* ordered Hf₀.₅Zr₀.₅O₂ (space group P4̄m2, tetragonal), +3% isotropic strain within the (001) plane: DFT-PBE strain energy per atom 32.51 meV per atom, average in-plane stress (tensile positive) 14.90 GPa
* ordered Hf₀.₅Zr₀.₅Si₂ (space group Pmma, orthorhombic), +1% (010) biaxial strain, out-of-plane dimension fixed: PET-OMAD-S (machine-learned potential) strain energy per atom 2.884 meV per atom, average in-plane stress (tensile positive) 2.822 GPa
* Ge₅Si (space group P3̄m1, trigonal), -1% isotropic strain within the (0001) plane: Tersoff (force field) strain energy per atom 2.678 meV per atom, average in-plane stress (tensile positive) -1.965 GPa
* YCu₄Al₈ (space group I4/mmm, tetragonal), +3% (001) biaxial strain, out-of-plane dimension fixed: PET-OMAD-S (machine-learned potential) strain energy per atom 17.79 meV per atom, average in-plane stress (tensile positive) 5.897 GPa
* CoPtNi (space group Imm2, orthorhombic), +2% (001) biaxial strain, out-of-plane dimension fixed: EAM (force field) strain energy per atom 12.63 meV per atom, average in-plane stress (tensile positive) 8.065 GPa
* GeBiSb₃Te₇ (space group P3m1, trigonal), -4.5% (112̄0) biaxial strain, out-of-plane dimension fixed: rev-vdW-DF2 strain energy per atom 44.28 meV per atom, average in-plane stress (tensile positive) -5.712 GPa
* MgNi₂P (space group Pnma, orthorhombic), +0.5% uniaxial deformation along [001]: PET-MAD-S 1.6 (machine-learned potential) strain energy per atom 0.099 meV per atom, uniaxial tensile stress (negative in compression) 0.520 GPa
* LaYS₃ (space group P3m1, trigonal), +1% uniaxial deformation along [112̄0]: DFT (LDA) strain energy per atom 0.216 meV per atom, uniaxial tensile stress (negative in compression) 0.305 GPa
* HfZrCN (space group R3m, rhombohedral), +2% isotropic strain within the (0001) plane: PET-OMAD-S (machine-learned potential) strain energy per atom 13.13 meV per atom, average in-plane stress (tensile positive) 8.587 GPa
* cristobalite-like BPO₄, -2% isotropic strain within the (001) plane: PBE+D3(BJ) strain energy per atom 2.319 meV per atom, average in-plane stress (tensile positive) -1.725 GPa
* ordered ZnSn₀.₅Ge₀.₅O₃ (space group R3, rhombohedral), +0.75% isotropic strain within the (0001) plane: rigid-ion Morse (force field) strain energy per atom 1.486 meV per atom, average in-plane stress (tensile positive) 3.015 GPa
* In8Te3Se3S2 (space group P3m1), +2.4% shear strain between [11-20] and [0001]: PBE+D3(BJ) strain energy per atom 0.510 meV per atom, shearing stress (τ) 0.218 GPa
* SiO₂ (space group P1, triclinic), -3.6% isotropic strain within the (001) plane: Vashishta (force field) strain energy per atom 7.299 meV per atom, average in-plane stress (tensile positive) -1.990 GPa
* Ta3SnS6 (space group P63/mcm), -0.8% biaxial strain in the (11-20) plane: MACE-MPA-0 (machine-learned potential) strain energy per atom 1.088 meV per atom, average in-plane stress (tensile positive) -1.011 GPa
* Li₈PbO₆ (space group R3̄, rhombohedral), +1.6% uniaxial deformation along [0001]: SevenNet-0+D3(BJ) (machine-learned potential) strain energy per atom 0.876 meV per atom, uniaxial tensile stress (negative in compression) 1.971 GPa
* IrSi₂ (space group Fm3̄m, cubic), +2.4% uniaxial deformation along [001]: PET-OMAD-S (machine-learned potential) strain energy per atom 1.790 meV per atom, uniaxial tensile stress (negative in compression) 1.408 GPa